Ca substituting for C (CaC) in 4H-SiC (on the 2b site with 4 Si neighbours at a mean 1.88 Å) was studied in HSE06 (remark: a charge may not be stable), where its luminescence band width at 300 K for capture of a hole by the defect with charge +1 equals 0.40 eV.
Within HSE06, Ga on Ge's site in rutile GeO2 [P42/mnm] (remark: not checked against measurements) is found to have an emission FWHM at 300 K for electron capture in charge state 0 of 0.73 eV.
Nb on Ge's site in α-GeTe [R3m] was studied in HSE06 (remark: this method missed its lab check on levels), where its emission FWHM at 300 K for electron capture in charge state +1 equals 0.19 eV.
P substituting for Zn (PZn) in zincblende ZnTe was studied in DD-RSH-CAM, where its emission FWHM at 300 K for electron capture in charge state +1 equals 0.51 eV.
Within DD-RSH-CAM, Ga substituting for Ti (GaTi) in rhombohedral BaTiO₃ (remark: a charge may not be stable; this method missed its lab check on levels) is found to have an emission FWHM at 300 K for electron capture in charge state 0 of 0.68 eV.
Within HSE06, vanadium substituting for Ga in wurtzite GaN [#186] (remark: this method missed its lab check on levels) is found to have a luminescence band width at 300 K for capture of a hole by the defect with charge 0 of 0.56 eV.
Ru substituting for Ta (RuTa) in B-Ta₂O₅ [#15] was studied in DD-RSH-CAM, where its emission FWHM at 300 K for electron capture in charge state 0 equals 0.69 eV.
Within DD-RSH-CAM, Co substituting for Si (CoSi) in sinoite (Si₂ON₂) (remark: this method missed its lab check on levels) is found to have a luminescence band width at 300 K for capture of a hole by the defect with charge -2 of 0.76 eV.
Ge substituting for Te (GeTe) in alpha-MoTe₂ was studied in DD-RSH-CAM (remark: a lower state may be missing), where its luminescence band width at 300 K for capture of a hole by the defect with charge -1 equals 0.33 eV.
B on Y's site in cubic Y2O3 [Ia-3] (on the 8a site with 6 O neighbours at a mean 2.28 Å) was studied in DD-RSH-CAM, where its emission FWHM at 300 K for electron capture in charge state +1 equals 0.73 eV.
Be substituting for B (BeB) in h-BN [#194] was studied in DD-RSH-CAM (remark: a lower state may be missing; this method missed its lab check on levels), where its emission FWHM at 300 K for electron capture in charge state 0 equals 0.68 eV.
Within DD-RSH-CAM, the Ti interstitial (Tiᵢ) in CuAu-I GaAlAs₂ (an ordered alloy) (remark: a lower state may be missing; a less sure level; this method missed its lab check on levels) is found to have an emission FWHM at 300 K for electron capture in charge state +2 of 0.22 eV.